Computed values

O solutes at the asymmetric Σ75 52.2° (3 -4 0)/(2 -11 10) interface in fcc Ir, lowest-energy configuration found, 1.8 solute atoms/nm² | RPBE (remark: not checked against measurements; the solute changed the boundary's structure) | E_seg relative to the most stable site in bulk Ir, averaged per solute atom (negative if bound): -1.98 eV